| crystal | case | method | remark | relative phase energy E − E(rutile) [meV per formula unit] |
|---|---|---|---|---|
| brookite TiO$_{2}$:Nd (2 Nd_Ti + 1 V_O per 8 f.u.) | lowest-energy configuration found, zero stress | DFT-PBEsol | the same calculation in r2SCAN+rVV10 missed its lab check; the rutile cell is partly reconstructed; the brookite cell is probably only metastable; the brookite cell is partly reconstructed; these methods wrongly put other TiO2 phases below rutile; the brookite cell's phonons weren't tested | -128.6 |
| anatase cell of 8 TiO$_{2}$ units in which strontium replaces 2 of the titanium atoms and 2 oxygen atoms are missing | lowest-energy configuration found, zero stress | r2SCAN+rVV10 | this method missed its lab check; the rutile cell is probably only metastable; the rutile cell is partly reconstructed; functionals give different forms of the rutile cell; the anatase cell is probably only metastable; the anatase cell is partly reconstructed; these methods wrongly put other TiO2 phases below rutile | -66.5 |
| TiO$_{2}$ (anatase, 8 f.u.) with Er on 1 of the Ti sites and 1 H in interstitial positions | lowest-energy configuration found, zero stress | DFT-PBEsol | the same calculation in r2SCAN+rVV10 missed its lab check; these methods wrongly put other TiO2 phases below rutile | -42.2 |
| TiO$_{2}$ (anatase, 8 f.u.) with Ga on 2 of the Ti sites and 2 Li in interstitial positions | lowest-energy configuration found, zero stress | HSE06 on r2SCAN+rVV10 geometries | the same calculation in r2SCAN+rVV10 missed its lab check; functionals give different forms of the rutile cell; these methods wrongly put other TiO2 phases below rutile | -68.0 |
| α-PbO2-type TiO2 with 1 Sr for Ti and 2 Ta for Ti in 8 formula units | lowest arrangement found, stress-free | r2SCAN+rVV10 | this method missed its lab check; the α-PbO2-type cell is partly reconstructed; these methods wrongly put other TiO2 phases below rutile; the α-PbO2-type cell's phonons weren't tested | -136.0 |
| TiO$_{2}$:Ta,N (α-PbO$_{2}$ structure, 1 Ta_Ti and 1 N_O per cell of 16 f.u.) | lowest-energy configuration found, zero stress | r2SCAN+rVV10 | this method missed its lab check; these methods wrongly put other TiO2 phases below rutile; the α-PbO2-type cell's phonons weren't tested | -26.1 |
| alpha-PbO$_{2}$-type polymorph of TiO$_{2}$ with 2 aluminum and 1 molybdenum co-substituted for titanium in every 8 formula units | lowest-energy configuration found, zero stress | r2SCAN+rVV10 | this method missed its lab check; these methods wrongly put other TiO2 phases below rutile; the α-PbO2-type cell's phonons weren't tested | -50.3 |
| anatase TiO2 with 1 Te for Ti in 16 formula units | stress-free | DFT (LDA) | the same calculation in r2SCAN+rVV10 missed its lab check; these methods wrongly put other TiO2 phases below rutile | -5.1 |